First-principles data

ωB97M-V/SMD//B3LYP-D4 with no outer waters predicts that the aqueous [Pd(OH)3(H2O)3]⁺ ion (S = 0 state in an octahedral environment) has an intrinsic atomic orbital charge on Pd of 1.65 e, a mean intrinsic atomic orbital charge per hydroxide ligand of -0.40 e, a mean intrinsic atomic orbital charge per water ligand of 0.18 e and an intrinsic atomic orbital charge on the most positive H of 0.448 e.